## gas-phase dissociation Mo(CO)2(CNMe) → Mo(CO)2 + CNMe, CNMe: methyl isocyanide
r2SCAN-D4//ωB97X-D3(BJ) results
remark: not checked against measurements; a ground state's spin is unsure
bond cleavage energy at 0 K: 2.69 eV

## bare TiSi₂ (001) substrate (C54 phase), Cl atom (in Cl2Si2; bonded to Si; one of 2 alike) of reacted Si2Cl6 (split into Cl2Si2 (on Si and Ti), 3 × Cl (on Ti) and Cl (on Si and Ti)), adsorbed at a surface density of 0.64 × 10¹⁴ per cm²
RPBE ΔSCF on r2SCAN+rVV10 geometries results
remark: not checked against measurements; the thin slab distorts; the surface is metastable, as it has a lower form; other products may be lower
Cl 2p3/2 binding energy plus the adsorbate-free surface's work function minus the 2p3/2 binding energy of Cl bonded to Si in gaseous Si₂Cl₆: -3.88 eV

## solid Pd(C8H11O2)2 (C8H11O2 has SMILES CC(=O)C1=C([O-])CCCC1), molecular solid, Pbca (No. 61), 4 formula units per unit cell
rev-vdW-DF2 results
mean r(Pd–O): 1.984 angstrom
shortest intermolecular H···H distance: 2.00 angstrom
minimum intermolecular O–H distance: 2.51 angstrom
minimum intermolecular C–H distance: 2.95 angstrom
minimum intermolecular Pd–C distance: 3.67 angstrom

## Te-substituted 3C-SiC (F-43m) at a doping level of 3.0×10²¹ atoms/cm³ (6.25% of C lattice positions), non-SOC calculation, ordered array of neutral impurities, host at its undoped r2SCAN lattice constants
LAK on r2SCAN geometries results
remark: not checked against measurements
spectral weight of the unfolded band at the Fermi surface: 64 %
Te-projected weight of the band at E_F: 7.8 %
fraction of the band on the replaced host atom prior to doping, at the Fermi surface: 1.3 %

## gas-phase EI fragmentation SbFBr₂ + e⁻ → [SbFBr]⁺ + Br + 2e⁻
ωB97M-V//ωB97X-D3(BJ) results
remark: not checked against measurements
0 K thermochemical limit for the reaction: 11.13 eV

## gaseous ZrCl3(SMe)⁺, doublet, cation of: trichloro(methanethiolato)zirconium
ωB97X-D3(BJ) results
distance from central Zr to ligand Cl: 2.282 angstrom
internuclear separation R(Zr–S): 2.608 angstrom
minimum Cl-Zr-Cl angle: 115 deg
largest chlorine–zirconium–chlorine bond angle: 117 deg
smallest angle between Zr–Cl and Zr–S bonds at the same Zr atom: 100 deg
widest Cl–Zr–S angle: 105 deg

## RuAl (Pm3̄m), Mg substituting for Ru (MgRu)
RPBE on r2SCAN geometries results
remark: not checked against measurements
Mg impurity formation energy, referenced to bulk Mg and bulk Ru: 0.79 eV

## BHCl₂(ads) → BHCl(ads) + Cl(ads) on the Rh(211) surface
RPBE//rev-vdW-DF2 results
remark: not checked against measurements
energy change of the surface reaction, each species adsorbed on its own: -0.84 eV

## Sc₂O₃ glass, reaction Sc-O + H2O → Sc-OH + H-O of one molecule with one Sc-O bond, one representative bond of length 2.31 Å between the attacked Sc (bound to 7 O) and the departing O (bound to 4 Sc, at 90°, 100° and 132° to the bond)
transition-state theory on r2SCAN+rVV10 results
remark: not checked against measurements; a learned potential made the glass; other bonds change too; may be several orders of magnitude too high; the search is unsure in glasses with a metal; includes the molecule's move from another atom, where it may react more easily; rough, as the saddle's unstable mode wasn't resolved; a higher saddle may lie on the way; no tunnelling or back reaction
decadic logarithm of the rate coefficient in s⁻¹ for a molecule in the site neighbouring the bond at 25 °C: -1.7

## capacitor stack at 0 V (film: wurtzite Al₀.₇₅Sc₀.₂₅N (0001), both electrodes: B-terminated TiB₂ (0001)), single-domain ordered alloy film of 8 cation planes, less abundant cation in zigzag chains, atomically sharp contacts to AlB₂-type TiB₂ strained to the film
r2SCAN+rVV10 results
remark: this method missed its lab check; the electrode is strained by up to 6.8%; includes any change in the interface's bonding
n-type SBH difference between polarization states (away from minus toward the electrode): -1.32 eV
thick-film-scaled ΔΦ_B for electrons (P away from electrode − P toward electrode): -1.23 eV
effective charge-screening length l_eff: -0.046 angstrom

## CrF + O⁺ + 2e⁻ channel in the electron ionization of gas-phase CrOF
ωB97M-V//ωB97X-D3(BJ) results
remark: not checked against measurements
0 K thermochemical limit for the reaction: 18.62 eV

## diamond cubic Si (Fd-3m), S on Si's site next to interstitial N, net spin 0 μB at charge +1 and 1 μB at charge 0
DD-r2SCAN results
remark: depends on the cell's size; such values missed their lab check
vertical emission energy for radiative electron capture at charge state +1: 0.08 eV
vertical photoionization energy for electron emission from charge state 0: 0.14 eV
vertical optical emission energy, defect to valence band, charge 0 before capture: 1.01 eV
vertical excitation energy from the VBM to the defect level, initial charge state +1: 1.07 eV

## Ni(iPr-amd)2 adsorbed on Al/Ni-terminated NiAl(110) precovered with 12.2 Al per nm², 1.64 nm² cell, iPr-amd: N,N'-diisopropylacetamidinate
r2SCAN+rVV10//rev-vdW-DF2 results
remark: the same calculation in rev-vdW-DF2 missed its lab check on clean surfaces
adsorption energy E_ads (negative = bound): -1.85 eV

## isolated Si⁰–Cr⁰ atom pair, zero of energy at infinitely separated atoms, lowest electronic state obtained
scalar-relativistic Hartree-Fock results
remark: not checked against measurements
interaction energy ΔE_int at 1.6 Å: 6.236 eV
interaction energy ΔE_int at 1.8 Å: 2.755 eV
interaction energy ΔE_int at 2 Å: 0.968 eV

## gas-phase dissociative ionization e⁻ + GeH3Et → GeH3 + C2H5⁺ + 2 e⁻
r2SCAN-D4//ωB97X-D3(BJ) results
remark: not checked against measurements
0 K thermochemical limit for the reaction: 11.16 eV

## Pd (Fm3̄m), four-layer hexagonal inclusion on (111), both boundaries taken together
r2SCAN meta-GGA results
remark: not checked against measurements
fault energy per unit area: 338 mJ/m²
unrelaxed fault energy: 354 mJ/m²

## GaMe3 adsorbed on α-cristobalite SiO2(101) with 4.9 F per nm², 0.61 intact molecules per nm²
rev-vdW-DF2//r2SCAN+rVV10 results
remark: not checked against measurements
adsorption energy (negative if bound): -0.35 eV

## Cl-terminated Si₀.₅Ge₀.₅(100)-(2×1) (one Cl per dimer atom), reaction Cl* + Si2H6 → H* + SiH2(SiH3)Cl, 1.22 nm² supercell
ωB97M-V//r2SCAN+rVV10 results
remark: r2SCAN+rVV10 missed its lab check on barriers; a lower path may exist; a lower, reacted state exists; one random arrangement of the alloy
energy barrier with respect to the adsorbed state: 1.51 eV

## non-crystalline Si₃N₄ with 4.3 surface NH₂ and 4.3 surface NH per square nanometer, reaction [C4H10O3Si]H* + RuO4 → [C4H10O3Si]ORuO2(OH)* at a full inhibitor layer of butyltrihydroxysilane (bound by Si(nBu)(OH)3 + NH2* → SiC4H11O3* + NH3; 3.4 per nm²), less one molecule per cell,, 1.16 nm² supercell
r2SCAN+rVV10 results
remark: one patch of a glass that a learned potential made; the reference layer relaxed to a lower form; the slab has a lower form
d_TS(H–O), reacting atoms: 1.16 angstrom
d_TS(C–O), reacting atoms: 2.66 angstrom
d_TS(C–H), reacting atoms: 1.41 angstrom

## O_i in amorphous In₂O₃, peroxide dumbbell when relaxed at charge 0, O–In bonds of 2.15/2.40 Å at one end and 2.20/2.23/2.26 Å at the other
r2SCAN meta-GGA results
remark: a learned potential made the glass; not checked against measurements, and a related check on crystals missed; a single hole may be bound too weakly; one site in one model
effective two-electron correlation energy (U_eff): -0.54 eV

## Mo (Im3̄m), (523) slab, off-cut from (211), not reconstructed
r2SCAN+rVV10 on rescaled PBEsol geometries results
remark: not checked against measurements
surface energy σ: 3.6 J m⁻²
expt.: Mo (bcc, Im-3m): mean surface energy 2.2 J/m²

## Ti5Si3 (P63/mcm), Zn migration by the vacancy mechanism, on Ti's site, paired with a vacancy of Ti
RPBE on r2SCAN geometries results
remark: not checked against measurements; activation energies built on it missed their lab check
migration barrier E_m (∥ [001]): 2.37 eV
E_m (3D), upper bound: 2.68 eV

## MoSi₂ (I4/mmm), C11b-type, [001] tensile loading, transverse and shear stresses relaxed
r2SCAN meta-GGA results
remark: past the first instability in r2SCAN
shortest interatomic distance d(Mo–Si) at the highest stress for pairs that were neighbours before straining: 2.62 angstrom
max. Mo-Si interatomic distance at max. stress (zero-strain neighbor list): 3.18 angstrom
smallest silicon–silicon separation at maximum stress between atoms that were neighbours at zero strain: 2.82 angstrom
largest separation of initially neighboring silicon atoms at the highest stress reached: 2.83 angstrom

## BAs (F4̄3m), CTB on (111), rotation twin, with 2×10²⁰ conduction electrons per cubic centimetre
LDA on r2SCAN geometries results
remark: not checked against measurements
fault energy per unit area: 3.6 mJ/m²